Q: What does DFT-PBEsol give for Mg2Y (P6/mmm, No. 191)?
A: The resistivity times mean free path, ρλ (mean over directions) is 13.40 10⁻¹⁶ Ω m², the resistivity times mean free path, ρλ (in the basal plane) is 16.53 10⁻¹⁶ Ω m², the resistivity times mean free path, ρλ (along c) is 9.715 10⁻¹⁶ Ω m², the Poisson's ratio (Hill average) is 0.251, the longitudinal speed of sound in a polycrystal is 4.937 km/s and the transverse speed of sound in a polycrystal is 2.848 km/s.

Q: What does DFT-PBEsol give for Sc2Ir (I4/mmm, No. 139)?
A: The resistivity times mean free path, ρλ (mean over directions) is 11.92 10⁻¹⁶ Ω m², the resistivity times mean free path, ρλ (in the basal plane) is 16.26 10⁻¹⁶ Ω m², the resistivity times mean free path, ρλ (along c) is 7.771 10⁻¹⁶ Ω m², the Poisson's ratio (Hill average) is 0.285, the longitudinal speed of sound in a polycrystal is 4.313 km/s and the transverse speed of sound in a polycrystal is 2.364 km/s.

Q: What does DFT-PBEsol give for TiV5 (P-3m1) (remark: doubtful)?
A: The resistivity times mean free path, ρλ (mean over directions) is 5.344 10⁻¹⁶ Ω m² and the resistivity times mean free path, ρλ (in the basal plane) is 5.745 10⁻¹⁶ Ω m².

Q: What does DFT-PBEsol give for ScHfZnIn (P4mm, No. 99)?
A: The resistivity times mean free path, ρλ (mean over directions) is 19.29 10⁻¹⁶ Ω m², the resistivity times mean free path, ρλ (in the basal plane) is 16.20 10⁻¹⁶ Ω m², the resistivity times mean free path, ρλ (along c) is 31.14 10⁻¹⁶ Ω m², the Poisson's ratio (Hill average) is 0.322, the longitudinal speed of sound in a polycrystal is 4.116 km/s and the transverse speed of sound in a polycrystal is 2.110 km/s.

Task: estimate the DFT-r2SCAN result for Ti2Ru (P-3m1, No. 164).
Answer: resistivity times mean free path, ρλ (mean over directions) 13.03 10⁻¹⁶ Ω m², resistivity times mean free path, ρλ (in the basal plane) 12.68 10⁻¹⁶ Ω m² and resistivity times mean free path, ρλ (along c) 13.82 10⁻¹⁶ Ω m²

Task: estimate the DFT-PBEsol result for ZrPdSi2 (R-3m, No. 166).
Answer: resistivity times mean free path, ρλ (mean over directions) 21.74 10⁻¹⁶ Ω m², resistivity times mean free path, ρλ (in the basal plane) 23.19 10⁻¹⁶ Ω m², resistivity times mean free path, ρλ (along c) 19.32 10⁻¹⁶ Ω m², Poisson's ratio (Hill average) 0.334, longitudinal speed of sound in a polycrystal 5.881 km/s and transverse speed of sound in a polycrystal 2.934 km/s

Task: estimate the DFT-PBEsol result for TiCu2Ga (P4/mmm, No. 123).
Answer: resistivity times mean free path, ρλ (mean over directions) 7.461 10⁻¹⁶ Ω m², resistivity times mean free path, ρλ (in the basal plane) 10.00 10⁻¹⁶ Ω m², resistivity times mean free path, ρλ (along c) 4.948 10⁻¹⁶ Ω m², Poisson's ratio (Hill average) 0.343, longitudinal speed of sound in a polycrystal 5.239 km/s and transverse speed of sound in a polycrystal 2.562 km/s

Q: What does DFT-PBEsol give for TiAl2Si (I4/mmm)?
A: The resistivity times mean free path, ρλ (mean over directions) is 15.12 10⁻¹⁶ Ω m², the resistivity times mean free path, ρλ (in the basal plane) is 15.52 10⁻¹⁶ Ω m², the resistivity times mean free path, ρλ (along c) is 14.38 10⁻¹⁶ Ω m², the Poisson's ratio (Hill average) is 0.206, the longitudinal speed of sound in a polycrystal is 8.155 km/s and the transverse speed of sound in a polycrystal is 4.964 km/s.

Q: What does DFT-PBEsol give for W2RuNi (I4/mmm) (on the lattice of W2RuPt)?
A: The resistivity times mean free path, ρλ (mean over directions) is 9.168 10⁻¹⁶ Ω m², the resistivity times mean free path, ρλ (in the basal plane) is 8.572 10⁻¹⁶ Ω m² and the resistivity times mean free path, ρλ (along c) is 10.65 10⁻¹⁶ Ω m².

Task: estimate the DFT-PBEsol result for cubic Laves phase ZrNi2 (remark: doubtful: two programs disagree under PBEsol).
Answer: resistivity times mean free path, ρλ (mean over directions) 9.139 10⁻¹⁶ Ω m²

Task: estimate the DFT-PBEsol result for SrZnIn2Sn (I4mm, No. 107) (remark: doubtful).
Answer: resistivity times mean free path, ρλ (mean over directions) 28.26 10⁻¹⁶ Ω m², resistivity times mean free path, ρλ (in the basal plane) 23.49 10⁻¹⁶ Ω m² and resistivity times mean free path, ρλ (along c) 47.54 10⁻¹⁶ Ω m²

Task: estimate the DFT-r2SCAN result for Sc2ZrZn (P4/mmm, No. 123) (remark: doubtful).
Answer: resistivity times mean free path, ρλ (mean over directions) 13.71 10⁻¹⁶ Ω m²

Task: estimate the DFT-PBEsol result for NiAu2In (P4/mmm).
Answer: resistivity times mean free path, ρλ (mean over directions) 9.036 10⁻¹⁶ Ω m², resistivity times mean free path, ρλ (in the basal plane) 8.825 10⁻¹⁶ Ω m², resistivity times mean free path, ρλ (along c) 9.490 10⁻¹⁶ Ω m², Poisson's ratio (Hill average) 0.397, longitudinal speed of sound in a polycrystal 3.701 km/s and transverse speed of sound in a polycrystal 1.527 km/s

Q: What does DFT-r2SCAN give for Hf4VRu (P4/mmm, No. 123) (remark: not the ground state)?
A: The resistivity times mean free path, ρλ (mean over directions) is 13.00 10⁻¹⁶ Ω m², the resistivity times mean free path, ρλ (in the basal plane) is 10.15 10⁻¹⁶ Ω m² and the resistivity times mean free path, ρλ (along c) is 29.61 10⁻¹⁶ Ω m².

Task: estimate the DFT-PBEsol result for PtPdAgAl (P4mm, No. 99).
Answer: resistivity times mean free path, ρλ (mean over directions) 11.30 10⁻¹⁶ Ω m², resistivity times mean free path, ρλ (in the basal plane) 13.21 10⁻¹⁶ Ω m², resistivity times mean free path, ρλ (along c) 8.768 10⁻¹⁶ Ω m², Poisson's ratio (Hill average) 0.338, longitudinal speed of sound in a polycrystal 4.586 km/s and transverse speed of sound in a polycrystal 2.266 km/s

Q: What does DFT-PBEsol give for Sc2InN (R-3m)?
A: The resistivity times mean free path, ρλ (mean over directions) is 12.97 10⁻¹⁶ Ω m², the resistivity times mean free path, ρλ (in the basal plane) is 10.07 10⁻¹⁶ Ω m², the resistivity times mean free path, ρλ (along c) is 30.52 10⁻¹⁶ Ω m², the Poisson's ratio (Hill average) is 0.233, the longitudinal speed of sound in a polycrystal is 6.079 km/s and the transverse speed of sound in a polycrystal is 3.587 km/s.